DFT results

tetragonal Rb2PoI6 (I4/m, No. 87) was studied in PET-MAD-S 1.6 (machine-learned potential), where its ΔHf equals -1.1 eV/atom.
Y4Si3Ge (Cm) was studied in rev-vdW-DF2 (remark: doubtful: it includes the strain energy of another functional's geometry), where its ΔHf equals -0.9 eV/atom.
Within SevenNet-l3i5 (machine-learned potential), orthorhombic Rb2CdFCl3 (Immm, No. 71) is found to have a ΔHf of -1.9 eV/atom.
cubic indium orthoniobate (F-43m, No. 216) was studied in BEEF-vdW, where its ΔHf equals -2.1 eV/atom.
Within SevenNet-0 (machine-learned potential), tetragonal MnIrCu2 (I4/mmm, No. 139) is found to have a ΔHf of 0.0 eV/atom.
tetragonal WVIr2 (P4/mmm, No. 123) was studied in optB86b-vdW, where its ΔHf equals -0.4 eV/atom.
Within HSE06, tetragonal Zr2MoAg (P4/mmm, No. 123) is found to have a ΔHf of -0.1 eV/atom.
Within HSE06, trigonal CaScNi2Ga2 (P-3m1, No. 164) is found to have a ΔHf of -0.5 eV/atom.
Within SevenNet-l3i5 (machine-learned potential), NbTiMo4 (Cmm2) is found to have a ΔHf of -0.1 eV/atom.
Within HSE06, tetragonal YAuCuSi2 (I-4m2, No. 119) is found to have a ΔHf of -0.6 eV/atom.
Na2SrOsO6 (Fm-3m) was studied in MACE-MPA-0 (machine-learned potential), where its ΔHf equals -1.7 eV/atom.
Ba2ZnAsP (Ima2) was studied in PBEsol, where its ΔHf equals -1.0 eV/atom.
Within PBEsol, cubic VCr2 (Fd-3m, No. 227) is found to have a ΔHf of 0.1 eV/atom.
tetragonal CaHfTiPt2 (I-4m2, No. 119) was studied in SCAN+rVV10, where its ΔHf equals -1.1 eV/atom.
Within PET-OMAD-S (machine-learned potential), PtPd3 (I4/mmm) is found to have a ΔHf of 0.0 eV/atom.
orthorhombic AgSbSn (Amm2, No. 38) was studied in r2SCAN, where its ΔHf equals 0.2 eV/atom.